First-principles data

mBEEF run on Ti5VC3 (Cmmm, orthorhombic) finished: density of states N(E) averaged over approximately EF ± 0.4 eV = 0.613 states/eV per atom
r²SCAN+SOC run on Y2Cu3Ga2 (C2/m, monoclinic) finished: density of states N(E) averaged over approximately EF ± 0.4 eV = 0.486 states/eV per atom
LAK run on Ag6SbAsO8 (P23) finished: density of states N(E) averaged over approximately EF ± 0.4 eV = 0.302 states/eV per atom
PBEsol run on MgSc3Ru2 (P4/mmm) finished: density of states N(E) averaged over approximately EF ± 0.4 eV = 0.555 states/eV per atom
PBEsol run on BaPd2Cu3 (P6/mmm, hexagonal), neutral native Ba interstitial, periodic cell with 36 atoms finished: density of states N(E) averaged over approximately EF ± 0.4 eV = 0.331 states/eV per atom
PBEsol run on CoAlSi (F-43m, cubic), neutral Al antisite on the Si site, periodic cell with 24 atoms finished: density of states N(E) averaged over approximately EF ± 0.4 eV = 0.631 states/eV per atom
GFN1-xTB (tight binding) run on Ge7C (Pm, monoclinic), Ge-site Al (site 3 of 7), 1-in-28 replacement finished: density of states N(E) averaged over approximately EF ± 0.4 eV = 0.296 states/eV per atom
HSE06 run on BaAg4As2 (P42/mnm, tetragonal) finished: density of states N(E) averaged over approximately EF ± 0.4 eV = 0.147 states/eV per atom